Calculated properties

| Crystal | Space group | Case | Functional | Remark | Result |
|---|---|---|---|---|---|
| Si₃Ge (P-4m2) with a substitutional Sb concentration of 1.9×10²⁰/cm³ (1.56% of Ge lattice sites) | - | ordered alloy, neutral dopants in a periodic supercell, undoped r2SCAN lattice parameters, without SOC | DFT (r2SCAN) | not checked against measurements | EF − EC (rigid-band approximation, undoped host at the same electron concentration) 0.226 eV; Fermi-level DOS of the undoped crystal in the rigid-band approximation (RBA) at the same electron density n 2.1e+21 per eV per cm³ |
| gaseous nOctSH | - | name: 1-octanethiol | binary-encounter-Bethe (BEB) theory on G0W0 levels//ωB97X-D3(BJ) | not checked against measurements | electron energy at the ionization cross section maximum 70 eV |
| single Au adatom on the bare wurtzite ZnO(101̄0) surface | - | - | transition-state theory on rev-vdW-DF2 with r2SCAN+rVV10's prefactor | the same calculation in r2SCAN+rVV10 missed its lab check on barriers | hop frequency per pathway in the second easiest direction at 25 °C 8700 s⁻¹; hop frequency per pathway in the second easiest direction at 100 °C 480000 s⁻¹; hop frequency per pathway in the second easiest direction at 250 °C 4.6e+07 s⁻¹; hop frequency per pathway in the second easiest direction at 400 °C 5.8e+08 s⁻¹ |
| amorphous In-Ga-Zn-O (In:Ga:Zn = 2:3:1) | - | In atom (bonded to 5 O at 2.10 to 2.16 Å), pristine structure from quench run 6 | DFT (r2SCAN) | such values missed their lab check, which had only other elements; a learned potential made the glass | QCC C_Q for In-115 117 MHz; quadrupole asymmetry parameter η 0.58 |
| Pt2Si | I4/mmm | free-standing 1.89 nm thick (001) film, 13 atomic layers, both faces Si-terminated, 300 K, current along [110] | DFT (r2SCAN) | not checked against measurements | ballistic conductance per unit width for a Fermi level shift of -0.2 eV 10.8 G₀/nm; ballistic conductance per unit width for a Fermi level shift of -0.1 eV 10.4 G₀/nm; ballistic conductance per unit width for a Fermi level shift of +0.1 eV 10.4 G₀/nm; ballistic conductance per unit width for a Fermi level shift of +0.2 eV 10.3 G₀/nm |
| single Co adatom on Mo-substituted Al(111) (Mo in 1/4 of the top layer) | - | - | r2SCAN+rVV10 | this method missed its lab check on metal adatoms; the adatom is metastable, as it's lower once it enters or rearranges the surface; the adatom is partly embedded, or the surface buckles under it; functionals disagree on its spin; the slab's magnetism may be an artefact; the added element's arrangement is assumed | adsorption energy referenced to the isolated gas-phase atom (negative if bound) -3.388 eV |
| hafnium oxide | No. 29 | Zr on the Hf site next to an O interstitial, charge -1, spin 1/2, about C1 symmetry, nucleus: O with 1 O at 2.00 Å, 2 Hf at 2.06 to 2.07 Å and 1 Zr at 2.32 Å, part of the defect, 2.0 Å from the atom with the most spin | r2SCAN on HSE06 geometries | this charge is never the stable one; the electron may be partly the host's own; in a test radical the isotropic part was over 25% off the all-electron value | ¹⁷O isotropic hyperfine coupling constant -102 MHz; ¹⁷O anisotropic hfi parameter (A∥ − a)/2 -60.0 MHz |
| alpha-alumina | No. 167 | Bi on the Al site, charge +1, spin 1/2, about C3 symmetry, nucleus: Al with 6 O at 1.82 to 2.00 Å, 3.43 Å from the atom with the most spin, mean of 3 alike | hybrid DFT (HSE06) | the isotropic part lacks core polarization | isotropic ²⁷Al HFCC -4.10 MHz; ²⁷Al anisotropic hyperfine constant b (A∥ = a + 2b) 0.47 MHz |
| aluminum fluoride | - | Al primary knock-on atom (PKA), α-AlF₃, CN = 6 (F), 176 atoms, 0 K, knock-on along the Miller–Bravais direction [1 -0.81 -0.19 0.09], 38° from the closest bond, miss distance 1.0 Å to the F atom 3.4 Å in front, one MD run with 42.8 eV PKA energy | r2SCAN molecular dynamics | - | PKA displacement at t = 3.22 fs 0.55 Å; PKA displacement at t = 5.18 fs 0.87 Å; PKA displacement at t = 7.28 fs 1.16 Å; PKA displacement at t = 11.25 fs 1.68 Å; PKA displacement at t = 16.51 fs 2.31 Å; PKA displacement at t = 23.74 fs 2.94 Å |
| palladium silicide | No. 189 | C interstitial, C in its ground-state site, adjacent to 2 Si and 3 Pd, diamond as the carbon reference state | RPBE on rescaled r2SCAN geometries | not checked against measurements | energy of solution ΔE_sol (ZPE not included) 2.40 eV |
| amorphous In-Ga oxide (In:Ga = 1:2) | - | O atom (bonded to 3 Ga; 3.59 Å from the defect) at an O vacancy (charge +2; the missing O was bonded to 1 In and 2 Ga; nearest metals Ga at 2.0 Å, Ga at 2.3 Å, In at 2.5 Å, Ga at 2.9 Å and Ga at 3.1 Å) | LAK on r2SCAN geometries | such values missed their lab check; a learned potential made the glass; the sign means little, as η is near 1 | ¹⁷O quadrupole coupling C_Q (eQV_zz/h) 5.03 MHz |
| adsorbate-free Co (0001) facet | - | Cl atom (in Cl2Mo; bonded to Mo, and to Co of the surface; one of 2 alike) of the adsorbed product of the step MoCl3* → MoCl2* + Cl* (earlier: MoCl5 dissociates at its bond to Cl, then the fragment gives Cl to the face), adsorbed at an areal density of 1.19/nm² | RPBE ΔSCF on r2SCAN+rVV10 geometries | its lab check passed, but had no case like this; the product may have lower forms | Cl 2p3/2 binding energy (referenced to the Fermi level, calibrated to one measured line) 198.65 eV |
| β-phase Si₃N₄(0001) with mixed surface termination, 6.0 NH₂ plus 6.0 NH per nm² | - | etch step (*N)2SiF2 + HF(g) + HF(g) → (*N)SiF3 + *NH + HF(g) (HF breaking the Si-N back bond, with a second HF as the proton's relay; once the site has reacted with 1 HF; the site also has a dative bond to *NH2), surface unit cell of 1.50 nm² | rev-vdW-DF2//r2SCAN+rVV10 | r2SCAN+rVV10 missed its lab check on barriers; a barrierless path may exist; a higher saddle may lie on the way; a lower path may exist; the saddle covers only a later part of the step | activation energy from the adsorbed state 1.26 eV; relative energy of the transition state, with the separated reactants as zero -0.36 eV |
| adsorbate-free Pt (111) facet | - | F atom (in F5Mo; bonded to Mo; one of 5 alike) of the adsorbed product of the step MoF6 → MoF5* + F*, adsorbed at an areal density of 0.94/nm² | r2SCAN ΔSCF on r2SCAN+rVV10 geometries | not checked against measurements; the program warned about the relaxation's electronic state; the product may have lower forms; a charge-transfer final state, so the main line may lie higher | BE(F 1s) + Φ(adsorbate-free surface) − BE(F 1s, F bonded to Mo in MoF₆ gas) -4.16 eV; F 1s BE shift due to final-state effects, referenced to F bound to Mo in MoF₆ vapor (WF of the adsorbate-free surface added to the BE) -2.77 eV |
| short-circuited TiN(111)/Hf₀.₅Zr₀.₅O₂(001)/TiN(111) capacitor with a polar Pca2_1 film and Ti-terminated electrodes | - | 8 cation planes thick, ordered alloy, rock-salt TiN strained to fit the film, abrupt single-domain model, polarization counted from cubic fluorite, polarized from bottom to top, with one added H atom between cation planes 1 and 2 from the bottom, one per 79 Å², neutral cell | r2SCAN+rVV10 | not checked against measurements; the defect may be spread over several sites; the film became distorted at an interface | added-H formation energy with H₂ at 0 K as reference, no corrections 0.16 eV; ΔNe (Bader, defect to bottom electrode's own atoms) -0.27; defect-induced Bader electron gain of the top electrode's own atoms -0.02; Bader charge of the added H -0.55 e |
| single ruthenium adatom at the B-type step edge, with its triangular microfacet, on palladium (111) | - | - | DFT (PBEsol) | the adatom is metastable, as it's lower once it enters or rearranges the surface | E_step − E_terrace (adatom at the lower step edge) -1.190 eV |
| CuAu-ordered GaAlAs2 | P-4m2 | Ge on Ga's site, an ordered alloy | DD-RSH-CAM | not converged with the cell's size; a lower state may be missing; a charge may not be stable; this method missed its lab check | charge-state transition level (0/−) under the CBM 0.10 eV |
| the reaction TiBr4* → TiBr3* + Br* on Si-terminated C54-TiSi2(111) precovered with 5.9 I per nm² | - | 1.36 nm² cell | optB88-vdW//rev-vdW-DF2 | the same calculation in rev-vdW-DF2 missed its lab check on clean surfaces' barriers; the layer has a lower arrangement that the search missed; the layer rearranges into a higher form than its reference, and a lower one may exist; any barrier to entering the layer is left out; only an estimate, as no saddle converged | transition-state energy relative to the gas-phase reactant -0.38 eV |
| polar orthorhombic (Pca21) Hf₀.₅Zr₀.₅O₂ with La on 6.25% of the cation sites and Ta on 6.25% of the cation sites | - | film orientation (001), +2% biaxial strain, Hf₁₄Zr₁₄La₂Ta₂O₆₄ simulation cell, one quasi-random structure | DFT (r2SCAN) | not checked against measurements | lattice parameter a 5.397 Å; unit-cell parameter b 5.191 Å; unit-cell edge c 5.066 Å |
| [Cu(C₅HF₆O₂)(H₂O)₄]+ (solvent: water) | - | octahedral, doublet, ligand bound by 2 carbonyl O; ligand, in any protonation state: hexafluoroacetylacetonate | B3LYP-D4/C-PCM with no outer waters | - | bond length between copper and the ligand's carbonyl O 1.973 Å; min. Cu–water bond length 2.035 Å; longest Cu–O(H2O) bond 2.353 Å |
| gas-phase dissociation SiF3(iPr-amd)⁻ → SiF2(iPr-amd)⁻ (rearranged) + F | - | iPr-amd: N,N'-diisopropylacetamidinato | ωB97M-V//ωB97X-D3(BJ) | not checked against measurements; the ion is at best metastable; a dipole-bound anion wouldn't show in this basis | E_diss at 0 K 5.01 eV |
| surface reaction Al(CH3)2(ads) + WBr5(ads) → Al(CH3)2Br(ads) + WBr4(ads) on W(110) | - | - | harmonic transition-state theory on r2SCAN+rVV10//rev-vdW-DF2 | the same calculation in rev-vdW-DF2 missed its lab check on barriers; the saddle is mainly another motion than the bond's breaking; a reactant or product has no intact minimum; further bonds break past the saddle | lg(kf/s⁻¹) at 200 °C, site-normalised, unit coverages 9.4; lg(kf/s⁻¹) at 300 °C, site-normalised, unit coverages 9.8; lg(kf/s⁻¹) at 400 °C, site-normalised, unit coverages 10.2 |
| aqueous species [Ti(NH₃)(H₂O)₆]^4+ | - | seven-coordinate capped trigonal prismatic, singlet | ωB97M-V/SMD//B3LYP-D4 with no outer waters | - | Ti-NH3 bond order (Wiberg) 0.59; lowest Wiberg index between titanium and an aqua ligand 0.42; WBI_max(Ti–OH₂) 0.56 |
| freestanding (211)-oriented antipolar Pbca Hf₀.₅Zr₀.₅O₂ thin film with a thickness of 5 cation layers | - | indexed on a 10.0 × 5.2 × 5.1 Å cell, Hf and Zr in alternate planes, in-plane lattice relaxed, with areas as cut, bare | r2SCAN+rVV10 | the same calculation in HSE06 missed its lab check; the k-mesh can miss a band edge | ionization energy from the bulk VBM at the surface with the higher vacuum level 7.53 eV; ionization energy from the bulk VBM at the surface with the lower vacuum level 7.47 eV |
| the reaction Al(N(CH3)2)2(Cp)* → Al(N(CH3)2)(Cp)* + N(CH3)2* on Al-terminated NiAl(100) | - | - | harmonic transition-state theory on rev-vdW-DF2 | this method missed its lab check on barriers | log10 of the reactive uptake coefficient per gas-surface collision at T = 300 °C 0.0 |
| reaction Cu(P(CH3)3)(acac)* → Cu(acac)* + P(CH3)3* on Al-terminated θ-CuAl2(001) precovered with 1.6 acac per nm² | - | 1.83 nm² cell, acac: acetylacetonate | harmonic transition-state theory on optB88-vdW//rev-vdW-DF2 | the same calculation in rev-vdW-DF2 missed its lab check on clean surfaces' barriers; the saddle has no imaginary mode on a rigid slab; the surface itself rearranges; any barrier to entering the layer is left out; may be too fast, as any rise to the separated fragments isn't counted | log10 of the reactive sticking probability at 300 °C, assuming no blocking by the layer 0.0 |
| Bi₃SbTe₆ | No. 166 | Ar interstitial, atomically ordered alloy | hybrid DFT (HSE06) | the guest may have taken a host atom's site | Ar–Bi nearest-neighbour bond length for charge +4 3.27 Å |
| gas-phase exchange Pt(CH₃)₂(cod) + SiCl₄ = Pt(CH₃)(cod)Cl + SiCl₃CH₃ | - | cod: 1,5-cyclooctadiene | PBE0-D3(BJ)//ωB97X-D3(BJ) | not checked against measurements | ΔH_rxn at 298 K -55.2 kJ mol⁻¹ |
| InAl3P4 | P-43m | Nb on In's site, an ordered alloy | hybrid DFT (HSE06) | - | max. stable charge state q 2 e |
| gas-phase protolysis Nb(N(CH₃)₂)5 + N₂H₄ → Nb(N(CH₃)₂)4(NH₂NH) + HN(CH₃)₂ | - | - | ωB97X-D3(BJ) | - | molar activation entropy from infinitely separated reactants along the singlet reaction path at 1 bar and 298 K -199.2 J/(mol K); zero-point energy correction to the activation enthalpy from separated reactants (singlet pathway) 1.0 kJ mol⁻¹ |
| α-quartz SiO2 | P3221 | F on O's site next to S on O's site, charge 0, spin 1/2, about C1 symmetry, nucleus: O with 2 Si at 1.62 to 1.64 Å, 1.64 Å from the atom with the most spin | hybrid DFT (HSE06) | this charge is never the stable one | ¹⁷O isotropic hyperfine coupling constant -35.5 MHz; ¹⁷O anisotropic hfi parameter (A∥ − a)/2 -10.6 MHz; ¹⁷O NQCC -4.70 MHz; η 0.47; net unpaired spin inside the atomic Voronoi polyhedron 0.063 electrons; net s-electron spin within the atom's projector augmented-wave sphere 0.004 electrons |
| amorphous InZnO_x (In/Zn = 5/1) | - | In atom (bonded to 5 O; to 6 O without the defect; 2.44 Å from the defect) at an O vacancy (charge 0; the missing O was bonded to 3 In; nearest metals In at 2.3 Å, In at 2.3 Å, In at 2.4 Å, In at 2.8 Å and In at 3.2 Å) | HSE06 on r2SCAN geometries | such values missed their lab check, which had only other elements; a learned potential made the glass | QCC C_Q for In-115 249 MHz |